First-principles data

crystal  system  method  remark  quadrupole coupling C_Q of ⁶⁷Zn [MHz]
a-InGaZnO4 (low density, 5.53 g/cc)  Zn atom (bonded to 4 O; 2.50 Å from the defect) at an O vacancy (charge 0; the missing O was bonded to 1 Ga and 2 Zn; nearest metals Zn at 1.7 Å, Ga at 1.9 Å, Zn at 2.5 Å, Zn at 3.3 Å and Ga at 3.8 Å)  LAK on r2SCAN geometries  such values missed their lab check; a learned potential made the glass; it may ionize in a larger cell  -31.4